{"formula": "clean RuAl(110)", "case": "surface Ru atom (bonded to 6 Al and 4 Ru, and to Cl of the adsorbate; 0.1 Å above the adsorbate-free surface's top heavy atom; one of 3 alike) beside intact adsorbed MoOCl4, coverage 1.00 per nm²", "xc": "PBEsol ΔSCF on r2SCAN+rVV10 geometries", "remark": "its lab check passed, but had no case like this; at best metastable, as a reacted form is lower", "ΔBE(Ru 3d5/2) vs. the substrate peak [eV]": 0.07}